{"compound": "AuAlSe2", "space_group": "P42/m", "method": "r²SCAN+rVV10", "elastic stiffness C11 [GPa]": 23.5, "elastic stiffness C12 [GPa]": 13.5, "elastic stiffness C13 [GPa]": 10.0, "elastic stiffness C33 [GPa]": 64.9, "elastic stiffness C44 [GPa]": 6.5, "elastic stiffness C66 [GPa]": 11.1}
{"compound": "KGePo3", "space_group": "P-1", "method": "r²SCAN+rVV10", "K 3p electron count per atom (filled states)": 6.0, "normalized first moment of the occupied K 3p projected density of states about the VBM [eV]": -14.58, "Ge 4s electron count per atom (filled states)": 1.5, "normalized first moment of the occupied Ge 4s projected density of states about the VBM [eV]": -8.66, "Ge 4p electron count per atom (filled states)": 2.5, "normalized first moment of the occupied Ge 4p projected density of states about the VBM [eV]": -3.88}
{"compound": "TlIn2GaSe4", "space_group": "I222", "method": "hybrid DFT (HSE06)", "theoretical VBM–CBM gap [eV]": 0.6}
{"compound": "V4Fe3Ru", "space_group": "P4/mmm", "method": "DFT (r2SCAN)", "unscreened Drude plasma frequency ħω_p [eV]": 4.19, "lowest plasmon frequency [eV]": 12.91, "percentage of solar radiation absorbed by an opaque slab [%]": 39, "visible transmittance T_vis at a film thickness of 10 nm [%]": 19, "width of the energy range where the principal components of Re ε differ in sign [eV]": 0.00, "mean imaginary part of the interband dielectric function from 800 to 2500 nm": 41}
{"compound": "Ba4SrPu3O12", "space_group": "Im-3m", "method": "DFT (r2SCAN)", "V/N [Å3/atom]": 17}
{"compound": "SrAgCrSe3", "space_group": "P21/m", "method": "r²SCAN shifted to the HSE06 gap", "RI at 589 nm (almost normal to the bc plane)": 3.32, "n (λ = 589 nm, E at 8° to c)": 3.68, "refractive index n_b at 589 nm": 3.74}
{"compound": "MgCdZn2S4", "space_group": "I-42m", "method": "DFT (r2SCAN)", "average electron effective mass [m0]": 0.22}
{"compound": "MgRhCu2", "space_group": "P4/mmm", "method": "DFT (r2SCAN)", "Rh 4d contribution to N(E_F) in states per eV per Rh atom": 1.09, "Cu 3d contribution to N(E_F) in states per eV per Cu atom": 0.19}
{"compound": "Rb2Ni2PuS4", "space_group": "C2/m", "method": "DFT (r2SCAN)", "saturation magnetization [T]": 0.11, "spin polarization at the Fermi level [%]": 100}
{"compound": "MgGa6", "space_group": "P4/mmm", "method": "DFT (r2SCAN)", "elastic stiffness C11 [GPa]": 95.7, "elastic stiffness C12 [GPa]": 30.8, "elastic stiffness C13 [GPa]": 46.6, "elastic stiffness C33 [GPa]": 84.1, "elastic stiffness C44 [GPa]": 8.2, "elastic stiffness C66 [GPa]": 18.0}
{"compound": "Y6Bi2AsTe3", "space_group": "C2/m", "method": "r²SCAN+rVV10", "g(E_F) [per eV per atom]": 0.35}
{"compound": "Li4Ba2SrP4", "space_group": "Immm", "method": "r²SCAN shifted to the HSE06 gap", "long-wavelength index of refraction": 2.75, "high-frequency dielectric constant": 7.57, "real part of the complex refractive index at 589 nm": 3.10, "birefringence in the long-wavelength limit": 0.055, "birefringence (λ = 589 nm)": 0.221, "photon energy at which the direct absorption coefficient reaches 1 μm⁻¹ [eV]": 1.79}
{"compound": "Y6Ir5Au", "space_group": "Immm", "method": "DFT (r2SCAN)", "absorption cross section per particle volume (C_abs/V) for a small sphere immersed in water, 400 to 700 nm [μm²/μm³]": 25, "absorption cross section per particle volume (C_abs/V) for a small sphere immersed in water, 700 to 1350 nm [μm²/μm³]": 4.7}
{"compound": "C9H15N3O6S", "space_group": "P-1", "method": "r²SCAN+rVV10", "average electron effective mass [m0]": 3.60}
{"compound": "Zr8Co3Zn", "space_group": "C222", "method": "DFT (r2SCAN)", "total magnetic moment per atom [μB per atom]": 0.1}
{"compound": "Ca3Zn2", "space_group": "P42/mnm", "method": "DFT (r2SCAN)", "intraband plasma frequency [eV]": 2.33, "square root of the mean-square Fermi velocity [×10⁵ m/s]": 3.30, "resistivity–mean free path product (ρλ) [×10⁻¹⁶ Ω m²]": 33.0, "ħω_p,min [eV]": 2.06, "ω_p,max [eV]": 2.79, "product of resistivity and electron mean free path along the most favourable axis [×10⁻¹⁶ Ω m²]": 23.4}